Simulation summary

H2O2 adsorbed on hydroxylated wurtzite ZnO(0001), with 5.6 bridging OH per nm², coverage 0.92 per nm², intact | r²SCAN+rVV10 (remark: the slab has an unscreened polarization field; at best metastable, as a reacted form is lower in r2SCAN+rVV10; a bond of the surface opens) | shortest O(adsorbate)-Zn(surface) bond length: 2.09 Å | shortest hydrogen-to-acceptor distance, O-H···O, with the H from the adsorbate: 1.32 Å | largest-magnitude change in O-H bond length on adsorption (signed): 0.154 Å | largest change in O-O bond length on adsorption: 0.019 Å